Simulation summary

Calculations on tetragonal BiOS2Sb (space group P4/nmm) ((001)-plane biaxial strain: -3%) with r2SCAN+D3(BJ) yield a strain normal to the (001) plane of 2.299 %. Calculations on tetragonal Co2GaY3 (space group P4/mmm) ((001)-plane biaxial strain: -2.25%) with r2SCAN yield a strain normal to the (001) plane of 1.675 %. Calculations on tetragonal AsBi2In4P (space group I-4) ((001)-plane biaxial strain: -0.75%) with r2SCAN yield a strain normal to the (001) plane of 0.836 %. Calculations on tetragonal Co2Ge2Y (space group I4/mmm) ((001)-plane biaxial strain: +1.5%) with r2SCAN yield a strain normal to the (001) plane of -1.367 %. Calculations on tetragonal scheelite BiO4V ((001)-plane biaxial strain: +1%) with r2SCAN yield a strain normal to the (001) plane of -1.075 %. With r2SCAN, we obtain for tetragonal AgPtW (space group P4/nmm) ((001)-plane biaxial strain: +2.4%) a strain normal to the (001) plane of -2.384 %. With r2SCAN, we obtain for tetragonal IrPtSn4 (space group P4/mmm) ((001)-plane biaxial strain: +0.8%) a strain normal to the (001) plane of -0.781 %. With r2SCAN, we obtain for scheelite-type O4ScV ((001)-plane biaxial strain: -0.75%) a strain normal to the (001) plane of 0.723 %. Calculations on tetragonal Cu4YZn2 (space group I4/mmm) ((001)-plane biaxial strain: +1.5%) with r2SCAN yield a strain normal to the (001) plane of -0.866 %. With HSE06, we obtain for Ag2Cu2TiTe4 (space group I-42m) (-0.75% biaxial strain in the (001) plane) a strain normal to the (001) plane of 0.747 %. Calculations on Cu2PS4 (space group I-42m) (+1.2% biaxial strain in the (001) plane) with r2SCAN yield a strain normal to the (001) plane of -1.825 %. Calculations on tetragonal CsH4K3 (space group I4/mmm) ((001)-plane biaxial strain: +2.4%) with r2SCAN yield a strain normal to the (001) plane of -0.738 %.